{"formula": "VPd2Cu", "sg": "P4/mmm", "xc": "PET-OMAD-S (machine-learned potential)", "V/N [Å³/atom]": 13.3}